First-principles data

[PBEsol ΔSCF on r²SCAN+rVV10 geometries] OH/H-terminated Si(100)-(2×1) (one of each per dimer, all OH on the same side of the dimer row), surface Si atom (bonded to H and 2 Si, and to C of the adsorbate; 1.4 Å below the adsorbate-free surface's top heavy atom) beside reacted NiCp2 (inserted into a surface Si-Si bond), surface concentration Γ = 0.85 nm⁻² (remark: its lab check passed, but had no case like this; the surface is metastable, as it has a lower form; other products may be lower): binding energy E_b of the silicon 2p3/2 level with respect to the vacuum level of the surface without adsorbates (calibrated to one measured line) = 103.97 eV, Si 2p3/2 binding energy shift relative to the substrate peak = 0.26 eV
[DFT-HSE06] bixbyite In2O3, point defect Hg_In, charge 0, spin 1/2, on the In site with 6 O at a mean 2.19 Å, about C2 symmetry, nucleus: In with 6 O at 2.16 to 2.19 Å, 2.19 Å from the atom with the most spin, mean of 2 alike (remark: the isotropic part lacks core polarization): principal ¹¹⁵In hyperfine coupling constant of smallest magnitude = -40.2 MHz, A(¹¹⁵In) principal value (second largest in magnitude) = -44.3 MHz, largest-magnitude principal value of the ¹¹⁵In hyperfine tensor = -44.9 MHz